Calculated properties

| Crystal | Symmetry | System | Theory | Result | measured |
|---|---|---|---|---|---|
| beta-Ni(OH)2 | - | scheme: MBD-FI, parts: layers | HSE06+TS (on r²SCAN+U+rVV10's structures) | exfoliation energy per unit area (HSE06+TS-vdW) 50.5 meV Å⁻² | - |
| LaO(O2) | P-4m2 | - | DFT-r2SCAN | calculated smallest valence-to-conduction band separation at the same k-point 0.70 eV | - |
| IrCu2Zn | Cmcm | (110)-oriented surface | the study of adsorption in BEEF-vdW (on RPBE's structures) | BEEF-vdW error estimate for E_ads(O) 0.17 eV; BEEF-vdW uncertainty in the adsorption energy of CO 0.25 eV; BEEF-vdW ensemble uncertainty in the adsorption energy difference between O and CO 0.33 eV | - |
| Ti3CoNi2Ga3 | P-6 | (0001)-oriented surface, sites: 2 | RPA, on RPBE's structures | adsorption energy of CO in the random phase approximation -2.59 eV | - |
| BaAg2SiSe4 | I-42m | - | DFT-r2SCAN | mass density 5.51 g cm⁻³; energy relative to competing phases -14 meV/atom; atomisation energy per atom 3.75 eV/atom | density 5.631 g/cm³ (tetragonal, calculated from X-ray cell) |
| Mg2SnTe2I2 | P-3m1 | - | r²SCAN+rVV10 | magnetization M 0.00 Bohr magnetons per atom | - |
| HgBe7Te8 | Pm | - | r²SCAN+rVV10 | mass density 5.58 g cm⁻³; energy relative to competing phases 42 meV/atom; atomisation energy per atom 3.37 eV/atom | - |
| K2TaNbO6 | Cm | - | the study of doping limits (r²SCAN, against HSE06's band edges) | VBM-referenced Fermi energy at the hole-doping limit 1.04 eV; E_CBM − E_pin for n-type doping -0.87 eV | - |
| scheelite LuVO4 | - | - | r²SCAN+U | average linear thermal expansion coefficient at room temperature from r2SCAN+U in the full quasi-harmonic approximation 6.9 ppm/°C; fraction of the positive contribution to thermal expansion canceled by modes with negative Grüneisen parameters at room temperature (r2SCAN+U) 0.00 % | LuVO4 (zircon, I41/amd): linear thermal expansion coefficient 6.34 10⁻⁶/K (298 to 1273 K, average over axes, high-temperature XRD) |
| Mg3ZnN | Pm-3m | - | r²SCAN+rVV10 | volume 15.2 A^3/atom | - |
| Li47TcO23N | Pm | - | DFT-r2SCAN | maximum local magnetic moment 2.39 μ_B; μ_0M_s 0.00 T; energy of the lowest non-ferromagnetic order relative to the ferromagnetic state -1 meV per magnetic atom | - |
| Hf4Nb2Pt6In4SnSb | C2 | Vac_In^{0}, in the indium-rich limit | DFT-r2SCAN | formation energy 2.94 eV | - |